Computed values

At the the Bethe-Salpeter equation (on r2SCAN's bands) level, Na2TiO3 [P2_1/c, #14] (gap: G0W0) shows a BSE-calculated electron–hole binding energy of the lowest-lying spin-singlet exciton of 1.980 eV, an energy separation from S1 to the first bright excitonic state of 0.000 meV, an offset above S1 of the lowest singlet exciton that is not optically dark of 0.000 meV, a total oscillator strength of the lowest bright exciton of 0.11 per nm³, a polarization-maximized oscillator strength of the lowest bright excitonic transition of 0.3 per nm³ and a singlet–triplet energy gap ΔEST of 59.6 meV.
At the the Bethe-Salpeter equation (on r2SCAN's bands) level, beta-niobium oxynitride shows a BSE-calculated electron–hole binding energy of the lowest-lying spin-singlet exciton of 0.100 eV and an offset above S1 of the lowest singlet exciton that is not optically dark of 0.000 meV.
Experiment gives AlN (wurtzite, P63mc) an exciton binding energy of 50 meV (298 K). According to the Bethe-Salpeter equation (on r2SCAN's bands), layered hexagonal aluminum nitride has a BSE-calculated electron–hole binding energy of the lowest-lying spin-singlet exciton of 0.190 eV, an energy separation from S1 to the first bright excitonic state of 0.000 meV and an offset above S1 of the lowest singlet exciton that is not optically dark of 0.000 meV.
At the the Bethe-Salpeter equation (on r2SCAN's bands) level, Y2O2(O2) [C2/m] (gap: G0W0) shows a BSE-calculated electron–hole binding energy of the lowest-lying spin-singlet exciton of 2.022 eV, an energy separation from S1 to the first bright excitonic state of 0.000 meV, an offset above S1 of the lowest singlet exciton that is not optically dark of 0.000 meV, a total oscillator strength of the lowest bright exciton of 0.16 per nm³, a polarization-maximized oscillator strength of the lowest bright excitonic transition of 0.5 per nm³ and a singlet–triplet energy gap ΔEST of 1101.9 meV.